At the G0W0 from r²SCAN level, Sr2SbBr [R-3m] shows a minimum direct G0W0 band gap (r2SCAN starting point) of 2.02 eV and an offset of the smallest direct gap above the band gap in G0W0 starting from r2SCAN of 0.00 eV.
According to G0W0 from r²SCAN, Na2Ba2OTe2 [I4/mmm] (start: r²SCAN) has a minimum direct G0W0 band gap (r2SCAN starting point) of 3.32 eV and an offset of the smallest direct gap above the band gap in G0W0 starting from r2SCAN of 0.16 eV.
At the G0W0 from r²SCAN level, BaHgO2 [P63/mmc] (start: r²SCAN) shows a minimum direct G0W0 band gap (r2SCAN starting point) of 4.85 eV and an offset of the smallest direct gap above the band gap in G0W0 starting from r2SCAN of 0.35 eV.
At the G0W0 from r²SCAN level, CsCa2Br5 [I4/mcm] (start: r²SCAN) shows a minimum direct G0W0 band gap (r2SCAN starting point) of 7.30 eV and an offset of the smallest direct gap above the band gap in G0W0 starting from r2SCAN of 0.12 eV.
According to G0W0 from r²SCAN, Be2(CO3)F2 [Pba2] (start: r²SCAN) has a minimum direct G0W0 band gap (r2SCAN starting point) of 11.02 eV and an offset of the smallest direct gap above the band gap in G0W0 starting from r2SCAN of 0.33 eV.
At the G0W0 from r²SCAN level, Rb2ZrBr6 [I4/m] shows a minimum direct G0W0 band gap (r2SCAN starting point) of 5.15 eV and an offset of the smallest direct gap above the band gap in G0W0 starting from r2SCAN of 0.01 eV.
At the G0W0 from r²SCAN level, quartz-type BPO4 [P3121] shows a minimum direct G0W0 band gap (r2SCAN starting point) of 11.21 eV and an offset of the smallest direct gap above the band gap in G0W0 starting from r2SCAN of 0.14 eV.
According to G0W0 from r²SCAN, K2GeO2S [C2/m] has a minimum direct G0W0 band gap (r2SCAN starting point) of 5.66 eV and an offset of the smallest direct gap above the band gap in G0W0 starting from r2SCAN of 0.03 eV.
At the G0W0 from r²SCAN level, dolomite-type MgSn(BO3)2 (start: r²SCAN) shows a minimum direct G0W0 band gap (r2SCAN starting point) of 7.11 eV and an offset of the smallest direct gap above the band gap in G0W0 starting from r2SCAN of 0.07 eV.
According to G0W0 from r²SCAN, lutetium oxychloride (LuOCl) [R-3m] (start: r²SCAN) has a minimum direct G0W0 band gap (r2SCAN starting point) of 7.12 eV and an offset of the smallest direct gap above the band gap in G0W0 starting from r2SCAN of 0.15 eV.
According to G0W0 from r²SCAN, Rb5Lu(O2)4 [I-4] (start: r²SCAN) has a minimum direct G0W0 band gap (r2SCAN starting point) of 5.57 eV and an offset of the smallest direct gap above the band gap in G0W0 starting from r2SCAN of 0.11 eV.
According to G0W0 from r²SCAN, KB2F7 [P212121] (start: r²SCAN) has a minimum direct G0W0 band gap (r2SCAN starting point) of 13.96 eV and an offset of the smallest direct gap above the band gap in G0W0 starting from r2SCAN of 0.00 eV.
According to G0W0 from r²SCAN, elpasolite Cs2NaScBr6 [Fm-3m] has a minimum direct G0W0 band gap (r2SCAN starting point) of 6.18 eV and an offset of the smallest direct gap above the band gap in G0W0 starting from r2SCAN of 0.00 eV.
At the G0W0 from r²SCAN level, NaLiSr2F6 [Fm-3m] shows a minimum direct G0W0 band gap (r2SCAN starting point) of 11.08 eV and an offset of the smallest direct gap above the band gap in G0W0 starting from r2SCAN of 0.00 eV.
At the G0W0 from r²SCAN level, barium holmium tantalate (Ba2HoTaO6) [I4/m] (remark: 4f levels left out) shows a minimum direct G0W0 band gap (r2SCAN starting point) of 5.63 eV and an offset of the smallest direct gap above the band gap in G0W0 starting from r2SCAN of 0.04 eV.
According to G0W0 from r²SCAN, LuHf2TaO8 [Fmm2] has a minimum direct G0W0 band gap (r2SCAN starting point) of 6.47 eV and an offset of the smallest direct gap above the band gap in G0W0 starting from r2SCAN of 0.12 eV.